Task: estimate the r²SCAN with HSE06 band edges result for a N-on-Si antisite defect in BaSi6ON8 (space group #44) (site 8e at 0.2 0.34 0.97) (remark: further charges may be stable).
Answer: transition level above valence band (0/-1) 1.67 eV, transition level below conduction band (0/-1) 3.96 eV, transition level above valence band (-1/-2) 2.96 eV, transition level below conduction band (-1/-2) 2.66 eV, transition level above valence band (-2/-3) 4.04 eV and transition level below conduction band (-2/-3) 1.58 eV

Q: What does r²SCAN+rVV10 with HSE06 band edges give for Ag vacancy in K5AgO2S (space group P4/mmm) (in the growth that favours it most)?
A: The formation energy with Fermi level in mid gap is 2.04 eV.

Task: estimate the r²SCAN+rVV10 result for ZrSe5 (space group #63).
Answer: nearest neighbours (Se–Se) 2.37 Å and nearest neighbours (Zr–Se) 2.73 Å

Q: What does r²SCAN with HSE06 band edges give for Ga on S's site in Y3GaS6 (space group Cmc21) (site 4a at 0 0.46 0.77, in the growth that favours it most) (remark: further charges may be stable)?
A: The formation energy with Fermi level at valence band top (charge -3) is 12.06 eV.

Q: What does DFT-r2SCAN give for the aluminum–tantalum anti-site defect pair in σ-AlTa2 (charge: 0)?
A: The energy to exchange two nearby atoms is 1.35 eV.

Task: estimate the DFT-HSE06 result for a missing O atom paired with a Sn substitutional on In in InGaZnO4 (IGZO) (space group #10) (an ordered alloy).
Answer: metastable transition level above valence band (+3/+2) 2.36 eV, metastable transition level below conduction band (+3/+2) 0.62 eV, metastable transition level above valence band (+2/+1) 1.91 eV and metastable transition level below conduction band (+2/+1) 1.07 eV

Task: estimate the DFT-r2SCAN result for CuDyEuS3 (100) (space group #62) (S termination above Dy and S, from the bulk band edges) (remark: 4f levels left out).
Answer: ionization energy 3.98 eV

Q: What does r²SCAN+rVV10 give for InCuGeSe4 (101) (space group #82) (a half layer of Se termination above Cu, Se and Ge and, on the other side, a half layer of Se termination above Se and In)?
A: The mean surface energy is 0.69 J/m² and the mean tensile surface stress averaged over directions is 0.3 N/m.

Q: What does DFT-r2SCAN give for the (01-12) surface of SrCa2LaAu4 (space group R-3m) (ending in half a plane of Ca over 2 Au)?
A: The surface energy is 0.76 J/m².

Task: estimate the r²SCAN with HSE06 band edges result for Fe on Zn's site in 4H-ZnS (space group P63mc) (site 2a at 0 0 0, in the growth that favours it most).
Answer: formation energy with Fermi level at valence band top (charge +1) -0.83 eV, formation energy with Fermi level at valence band top (charge 0) 0.26 eV and formation energy with Fermi level at valence band top (charge -1) 3.15 eV

Task: estimate the DFT-r2SCAN result for AlIr3Y2 (01-12) (space group #166) (IrAl termination above Y).
Answer: work function 4.24 eV

Task: estimate the r²SCAN with HSE06 band edges result for interstitial Be in ordered BeTe0.5Se0.5 (space group #122).
Answer: zero phonon line (hole capture at charge +1) 1.61 eV, relaxation energy (hole capture at charge +1) 0.74 eV, emission peak if radiative (hole capture at charge +1) 0.87 eV and emission width at 300 K (hole capture at charge +1) 0.49 eV

Q: What does DFT-HSE06 give for the (0001) surface of Ce2N2Se (space group P-3m1) (ending in half a plane of Se over Ce, from the bulk band edges)?
A: The ionization energy is 6.77 eV.

Q: What does PBE0 give for a Si-on-N antisite defect paired with a Si-on-N antisite defect in β-silicon nitride (remark: Si_N–Si_N(-4) may not be converged; some electrons of Si_N–Si_N(-4) may be the host's own)?
A: The transition level above valence band (-2/-4) is 5.87 eV.

Q: What does r²SCAN+U+rVV10 give for a (10-11)-oriented surface of CsMnI3 (cesium manganese iodide) (space group #194) (a half layer of I termination above Mn and, on the other side, a half layer of I termination above CsI)?
A: The mean surface energy is 0.22 J/m² and the mean tensile surface stress averaged over directions is 0.1 N/m.

Q: What does DFT-r2SCAN give for Mg on Ti's site next to interstitial H in anatase TiO2 (space group I41/amd)?
A: The binding energy (positive if they attract) (Mg_Ti(-2) + H_i(+1) → Mg_Ti–H_i(-1)) is 0.38 eV.

Q: What does DFT-r2SCAN give for a La substitutional on Zr paired with a Ga substitutional on Hf in ordered Hf0.5Zr0.5O2 (space group #7) (an ordered alloy) (remark: the host may rearrange around Ga_Hf–La_Zr(0))?
A: The transition level above valence band (0/-2) is 0.68 eV.

Task: estimate the DFT-r2SCAN result for the copper–tin anti-site defect pair in SnCu3 (space group #194) (charge: 0).
Answer: energy to exchange two nearby atoms 1.26 eV

Task: estimate the DFT-r2SCAN result for ZnCu2SiTe2S2 (100) (space group #5) (a half layer of Cu termination above Te).
Answer: surface energy 0.36 J/m²

Task: estimate the DFT-HSE06 result for W3Se4S2 (0001) (space group #187) (Se termination above W, Se and S, from the bulk band edges).
Answer: electron affinity 4.26 eV

Q: What does DFT-r2SCAN give for FeMn2Ge3 (010) (space group #65) (a half layer of FeGe termination above Ge)?
A: The outer atoms move out from slab middle (Fe) is -0.02 Å and the outer atoms move out from slab middle (Ge) is 0.08 Å.

Q: What does r²SCAN+rVV10 give for CuNi2Ba2 (0001) (space group #166) (Ba termination above Ni)?
A: The cleavage energy is 39.8 meV/Å² and the tensile surface stress averaged over directions is -0.3 N/m.

Q: What does DFT-HSE06 give for the (101) surface of chalcopyrite AgGaS2 (space group I-42d) (ending in Ag over S, from the bulk band edges)?
A: The electron affinity is 3.95 eV.

Q: What does r²SCAN with HSE06 band edges give for a Co substitutional on Zr in ZrInCuSe3 (space group #63) (in the growth that favours it most) (remark: further charges may be stable)?
A: The formation energy with Fermi level in mid gap is 1.16 eV.